{"compound": "Li4VO4F", "space_group": "P21", "method": "DD-r²SCANH", "computed bandgap [eV]": 8.00}
{"compound": "nickel ruthenium beryllium phosphide (Ni2Ru3Be4P)", "space_group": "R-3m", "method": "r2SCAN", "magnetic moment per atom [μ_B/atom]": 0.00}